Calculated properties

r2SCAN predicts that hexagonal gallium(III) iodate [P6$_3$] (at 600 K) has a lattice component of thermal conductivity (κ$_l$) of 1.1 W/m-K, a phonon thermal conductivity of the isotopically pure crystal of 1.1 W/m-K, a κ$_{ph}$ with boundary scattering for 100 nm grains of 1.0 W/m-K, a lattice thermal diffusivity (D$_{lat}$) of 0.43 mm²/s, a volumetric heat capacity at constant volume of 2.59 MJ/(m³ K) and a specific-heat-weighted anharmonic phonon linewidth in percent of frequency of 5.4.

r2SCAN predicts that Ag3NSeO3 [R3c] (at 300 K) has a lattice component of thermal conductivity (κ$_l$) of 0.86 W/m-K, a phonon thermal conductivity of the isotopically pure crystal of 0.86 W/m-K, a κ$_{ph}$ with boundary scattering for 100 nm grains of 0.80 W/m-K, a lattice thermal diffusivity (D$_{lat}$) of 0.38 mm²/s, a volumetric heat capacity at constant volume of 2.25 MJ/(m³ K) and a specific-heat-weighted anharmonic phonon linewidth in percent of frequency of 4.8.

r2SCAN predicts that MgAl2O4 [Cmcm] (at 300 K) has a lattice component of thermal conductivity (κ$_l$) of 15 W/m-K, a phonon thermal conductivity of the isotopically pure crystal of 15 W/m-K, a κ$_{ph}$ with boundary scattering for 100 nm grains of 11 W/m-K, a lattice thermal diffusivity (D$_{lat}$) of 4.6 mm²/s, a volumetric heat capacity at constant volume of 3.27 MJ/(m³ K) and a specific-heat-weighted anharmonic phonon linewidth in percent of frequency of 1.6. In experiments on MgAl2O4 (spinel, Fd-3m), the thermal conductivity is 0.15 W/(cm K) (single crystal, 298 K).

r²SCAN+U+rVV10 gives V3O7 [Pmmn] (at 300 K) an a-axis lattice thermal conductivity of 10 W/m-K, a lattice thermal conductivity κ$_l$ in the b direction of 8.0 W/m-K and a c-axis lattice thermal conductivity of 3.9 W/m-K.